| crystal | symmetry | system | functional | remark | result |
|---|---|---|---|---|---|
| Al$_2$BiO$_3$F$_3$ | P6$_3$cm | - | r²SCAN+D4 | - | K$_0$ 76 GPa |
| Al$_3$IrTa$_2$ | Cmcm | - | r2SCAN | - | formation enthalpy -0.64 eV/atom |
| ScZn3As3 | P63mc | - | r2SCAN | - | magnetization M 0.00 μB per atom |
| Ni$_9$Co(001) slab | P2$_1$ | - | r2SCAN | - | adsorption energy of intact H$_2$O (r²SCAN) -0.53 eV |
| La2IrO6 | P21/c | - | r2SCAN | - | density 7.12 g/cc; ΔE vs. competing phases -31 meV/atom; atomization energy per atom 6.03 eV/atom |
| PdNiSr$_2$B$_2$N$_2$ | P$\bar{4}$m2 | - | r2SCAN | - | V/N 14.0 Å³ per atom |
| Ta$_{14}$Ag$_{15}$O$_{42}$ | P$\bar{1}$ | - | r2SCAN | - | V/N 12.2 Å³ per atom |
| TiCoSb | Pnma | - | r2SCAN | - | formation enthalpy -0.36 eV/atom |
| Cd4BeS5 | I-4 | - | r2SCAN | - | density 4.54 g/cc; ΔE vs. competing phases 25 meV/atom; atomization energy per atom 3.15 eV/atom |
| Sc$_2$SbAs | R$\bar{3}$m | - | r2SCAN | - | V/N 22.9 Å³ per atom |
| PtSnSbS4Cl3 | P-1 | - | r²SCAN+rVV10 | - | V/N 25.3 Å³ per atom |
| V$_2$CaO$_5$ | Pmmn | - | HSE06 | - | theoretical minimum direct band gap 3.33 eV |
| Ga5IrSi3O15 | P-1 | - | HSE06 | - | HSE06 conduction-band complexity factor 1; effective mass m* of electrons along the axis of smallest mass from the HSE06 hybrid functional 0.36 m₀; m$_e$* (HSE06, heaviest direction) 0.45 m₀; minimum same-k energy spacing from the lowest conduction band to the next near the conduction band minimum in HSE06 0.97 eV; assured electron Fermi-surface complexity factor N$_v$*K* at the HSE06 level 1; assured m*$_{DOS}$,e (HSE06) 0.40 m₀ |
| Al$_2$Nb$_3$Sc$_2$Si$_2$ | Pnma | - | r2SCAN | - | V/N 17.7 Å³ per atom |
| Mn2Si2O5(TeO3) | Cm | - | r²SCAN+U | - | V/N 14.3 Å³ per atom |
| Y$_2$TeO$_6$ | P2$_1$2$_1$2$_1$ | - | HSE06 | - | theoretical minimum direct band gap 5.30 eV |
| CaSi$_2$O$_5$(100) slab | P2$_1$/c | - | r²SCAN+rVV10 | about 3.3 eV more on a face of like energy | CBM depth below vacuum (semi-local functional) -1.03 eV; ionization potential (semilocal DFT) 4.63 eV |
| NiMgLi$_8$(0001) slab | R$\bar{3}$m | without spin polarization | r2SCAN | - | surface energy γ 0.51 J m-2 |
| Ca$_{15}$Ag$_{16}$ZnP$_{16}$O$_{64}$ | P1 | - | r2SCAN | - | magnetization M 0.00 μB per atom |
| SrCaBeSO$_4$F$_4$ | I$\bar{4}$m2 | - | r²SCAN+rVV10 | - | G 25 GPa; Young modulus 67 GPa |
| LaGdO$_3$ (lanthanum gadolinium oxide) | Pnma | - | r2SCAN | - | K$_0$ 138 GPa |
| NiAs-type titanium arsenide(10$\bar{1}$0) slab | P6$_3$/mmc | - | r2SCAN | on (10−10), with the saddle 0.28 eV below the gas | r²SCAN barrier height E$_b$ for dissociative chemisorption of gaseous NH$_3$ 0.00 eV |
| CrAg$_2$Ge$_8$Te$_{11}$(011) slab | P1 | slab: large | r2SCAN | - | adsorption energy E$_{ads}$ of H at the r2SCAN level 0.04 eV |
| TiBeCu$_2$Te$_4$ | P$\bar{4}$2m | - | HSE06 | - | V/N 26.2 Å³ per atom |
| Na$_2$Si$_2$O$_5$ (sodium disilicate) | P2/c | - | r2SCAN | - | weighted surface energy of the Wulff shape 0.45 J m-2; surface area fraction of the dominant form on the equilibrium crystal shape 42 %; equilibrium morphology flatness 1.07; crystal elongation from the Wulff construction 3.51; sphericity (Wulff construction) 0.72; 5 nm particle formation energy -2.647 eV/atom |
| Ni2Ge | Pnma | - | r2SCAN | - | V/N 11.6 Å³ per atom |
| Mg$_{29}$O$_{28}$ | P4/mmm | - | r2SCAN | - | magnetization M 0.00 μB per atom |
| FeCu2Al7 | P4/mnc | (111) surface, no spin | r2SCAN | - | electron work function 4.24 eV |
| Sc$_8$C$_3$O$_6$ | P$\bar{3}$1m | - | r2SCAN | - | V/N 12.3 Å³ per atom |
| Cs₃TaS₄ | Pnma | Hᵢ | the study of a defect in HSE06 (on r²SCAN+rVV10's structures) | - | acceptor transition level of the defect above the valence band maximum (HSE06) 2.37 eV; ionisation energy of the defect's deepest level with respect to the nearer band edge (HSE06) 1.55 eV; depth of the hydrogen interstitial donor level below the conduction band edge, from HSE06 1.55 eV |
| Co$_6$Fe$_4$MnSi | Immm | - | a learned potential, at 300 K with vibrations, on a structure that the potential relaxed and DFT didn't | - | vibrationally corrected equilibrium volume at 300 K (machine learning interatomic potential) 11.46 Å³ per atom |
| Ni$_2$MgO$_4$ | Imma | - | r²SCAN+U | - | density 4.91 g/cc; ΔE vs. competing phases 3 meV/atom |